Computed values

Calculations on BaPdAlGa (space group R3m) with r2SCAN yield a volume per atom of 25 Å^3/atom.
Calculations on Pt3CuAl2 (space group P3m1) with PET-OMat-S (machine-learned potential) yield a volume per atom of 15 Å^3/atom.